## CsRb2I3 (P-3m1)
PET-MAD-S 1.6 (machine-learned potential) results
shear modulus (Hill average): 5.84 GPa
Young's modulus (Hill average): 14.54 GPa
elastic constant C11: 16.85 GPa
elastic constant C12: 4.20 GPa
elastic constant C13: 7.31 GPa
elastic constant C33: 14.29 GPa

## HfPbGe₂O₈ (Pmmm)
PET-MAD-S 1.6 (machine-learned potential) results
shear modulus (Hill average): 109.1 GPa
Young's modulus (Hill average): 279.7 GPa
Poisson's ratio (Hill average): 0.281
longitudinal speed of sound in a polycrystal: 6.655 km/s
transverse speed of sound in a polycrystal: 3.671 km/s
elastic Debye temperature: 543.4 K

## Pb2AlTaO6 (Fm-3m)
SevenNet-l3i5 (machine-learned potential) results
shear modulus (Hill average): 83.33 GPa
Young's modulus (Hill average): 216.1 GPa
elastic constant C11: 263.6 GPa
elastic constant C12: 133.9 GPa
elastic constant C44: 98.60 GPa
highest zone-centre vibration of the computed cell: 803.2 cm⁻¹

## CuAg (P-3m1)
PET-OMat-S (machine-learned potential) results
shear modulus (Hill average): 30.11 GPa
Young's modulus (Hill average): 82.61 GPa
elastic constant C11: 151.0 GPa
elastic constant C12: 99.01 GPa
elastic constant C13: 74.84 GPa
elastic constant C33: 168.6 GPa

## MgSc₃O (Pmmm)
SevenNet-l3i5 (machine-learned potential) results
remark: doubtful: it relaxed to a cell whose proportions differ from the given one's by over 8%
shear modulus (Hill average): 35.51 GPa
Young's modulus (Hill average): 91.93 GPa
Poisson's ratio (Hill average): 0.294
longitudinal speed of sound in a polycrystal: 6.229 km/s
transverse speed of sound in a polycrystal: 3.363 km/s
elastic Debye temperature: 422.3 K

## NbMo₃ (Immm)
PET-MAD-S 1.6 (machine-learned potential) results
shear modulus (Hill average): 82.65 GPa
Young's modulus (Hill average): 213.4 GPa
Poisson's ratio (Hill average): 0.291
longitudinal speed of sound in a polycrystal: 5.370 km/s
transverse speed of sound in a polycrystal: 2.916 km/s
elastic Debye temperature: 382.3 K

## AgCdScSe₃ (Cm)
PET-OMat-S (machine-learned potential) results
shear modulus (Hill average): 8.78 GPa
Young's modulus (Hill average): 24.75 GPa
Poisson's ratio (Hill average): 0.410
longitudinal speed of sound in a polycrystal: 3.451 km/s
transverse speed of sound in a polycrystal: 1.349 km/s
elastic Debye temperature: 148.5 K

## LuAlCO (P6₃mc)
PET-MAD-S 1.6 (machine-learned potential) results
shear modulus (Hill average): 112.0 GPa
Young's modulus (Hill average): 273.0 GPa
elastic constant C11: 302.1 GPa
elastic constant C12: 62.10 GPa
elastic constant C13: 108.5 GPa
elastic constant C33: 301.6 GPa

## TlCd₂BO₃BrCl (R3)
Hartree-Fock results
shear modulus (Hill average): 9.51 GPa
Young's modulus (Hill average): 25.29 GPa
elastic constant C11: 59.77 GPa
elastic constant C12: 21.02 GPa
elastic constant C13: 14.84 GPa

## Zn4AsPN6 (Cm)
PET-OMAD-S (machine-learned potential) results
shear modulus (Hill average): 86.53 GPa
Young's modulus (Hill average): 222.3 GPa
highest zone-centre vibration of the computed cell: 934.9 cm⁻¹
energy of mixing from Zn2PN3 and Zn2AsN3 in the Cmc21 structure: 5.524 meV/atom
Poisson's ratio (Hill average): 0.284
longitudinal speed of sound in a polycrystal: 7.107 km/s

## MgV₂S₄ (C2/m)
SevenNet-l3i5 (machine-learned potential) results
shear modulus (Hill average): 37.53 GPa
Young's modulus (Hill average): 96.05 GPa
Poisson's ratio (Hill average): 0.280
longitudinal speed of sound in a polycrystal: 5.842 km/s
transverse speed of sound in a polycrystal: 3.232 km/s
elastic Debye temperature: 418.6 K

## Mg3Rh2PtIn3 (P-62m)
PET-OMat-S (machine-learned potential) results
shear modulus (Hill average): 33.91 GPa
Young's modulus (Hill average): 90.38 GPa
elastic constant C11: 154.2 GPa
elastic constant C12: 78.59 GPa
elastic constant C13: 72.37 GPa
elastic constant C33: 92.02 GPa

## CoAg₅ (P4/mmm)
MACE-MPA-0 (machine-learned potential) results
shear modulus (Hill average): 31.29 GPa
Young's modulus (Hill average): 84.36 GPa
elastic constant C11: 157.9 GPa
elastic constant C12: 46.61 GPa
elastic constant C13: 79.46 GPa
elastic constant C33: 108.1 GPa

## HfGeO₄ (hafnium germanate) (Pmn2₁)
PET-OMat-S (machine-learned potential) results
shear modulus (Hill average): 111.5 GPa
Young's modulus (Hill average): 283.4 GPa
Poisson's ratio (Hill average): 0.271
longitudinal speed of sound in a polycrystal: 6.761 km/s
transverse speed of sound in a polycrystal: 3.788 km/s
elastic Debye temperature: 560.6 K

## ZrHfTiO (Immm)
MACE-MPA-0 (machine-learned potential) results
shear modulus (Hill average): 46.31 GPa
Young's modulus (Hill average): 124.1 GPa
highest zone-centre vibration of the computed cell: 392.7 cm⁻¹
energy of mixing from ZrTi2O and ZrHf2O in the Cmmm structure: 1.393 meV/atom
Poisson's ratio (Hill average): 0.340
longitudinal speed of sound in a polycrystal: 4.731 km/s

## SnZnSeTe (Pmn2₁)
rVV10 results
shear modulus (Hill average): 11.21 GPa
Young's modulus (Hill average): 28.60 GPa
Poisson's ratio (Hill average): 0.276

## ordered ZnS₀.₂₅Te₀.₇₅ (I-42m)
PET-MAD-S 1.6 (machine-learned potential) results
shear modulus (Hill average): 25.97 GPa
Young's modulus (Hill average): 66.79 GPa
elastic constant C11: 74.63 GPa
elastic constant C12: 40.23 GPa
elastic constant C13: 41.08 GPa
elastic constant C33: 73.74 GPa

## YAu₅ (P6/mmm)
MACE-MPA-0 (machine-learned potential) results
shear modulus (Hill average): 25.73 GPa
Young's modulus (Hill average): 71.42 GPa
elastic constant C11: 156.1 GPa
elastic constant C12: 88.45 GPa
elastic constant C13: 76.07 GPa
elastic constant C33: 162.6 GPa

## ordered Cd₀.₂₅Zn₀.₇₅O (R-3m)
PBEsol results
shear modulus (Hill average): 60.22 GPa
Young's modulus (Hill average): 162.0 GPa
elastic constant C11: 254.8 GPa
elastic constant C12: 138.1 GPa
elastic constant C13: 127.0 GPa

## Y₂TiNbGe₂ (P-4m2)
PET-OMat-S (machine-learned potential) results
shear modulus (Hill average): 43.41 GPa
Young's modulus (Hill average): 111.5 GPa
elastic constant C11: 122.6 GPa
elastic constant C12: 88.54 GPa
elastic constant C13: 50.64 GPa
elastic constant C33: 151.9 GPa

## Tl2PdHgI6 (C2/m)
SevenNet-l3i5 (machine-learned potential) results
shear modulus (Hill average): 2.45 GPa
Young's modulus (Hill average): 6.61 GPa
Poisson's ratio (Hill average): 0.347
longitudinal speed of sound in a polycrystal: 1.363 km/s
transverse speed of sound in a polycrystal: 0.660 km/s
elastic Debye temperature: 62.76 K

## Al₃GaTe₂SeS (Cm)
PET-OMat-S+D3(BJ) (machine-learned potential) results
shear modulus (Hill average): 14.98 GPa
Young's modulus (Hill average): 37.69 GPa
highest zone-centre vibration of the computed cell: 445.2 cm⁻¹
Poisson's ratio (Hill average): 0.258

## Al₂SSe₂ (Cc)
PET-OMAD-S+D3(BJ) (machine-learned potential) results
shear modulus (Hill average): 24.99 GPa
Young's modulus (Hill average): 61.91 GPa
Poisson's ratio (Hill average): 0.238
longitudinal speed of sound in a polycrystal: 4.479 km/s
transverse speed of sound in a polycrystal: 2.625 km/s
elastic Debye temperature: 307.7 K

## Ta₂CSi (Pmc2₁)
PET-MAD-S 1.6 (machine-learned potential) results
shear modulus (Hill average): 99.78 GPa
Young's modulus (Hill average): 253.0 GPa
Poisson's ratio (Hill average): 0.268
longitudinal speed of sound in a polycrystal: 5.192 km/s
transverse speed of sound in a polycrystal: 2.924 km/s
elastic Debye temperature: 399.0 K